[an optimally tuned hybrid (PBE-based)] TlGaF6 (R-3): tuned share of exact exchange at short range = 37.8 %, spread of the Wannier function that it's tuned on = 0.58 Å²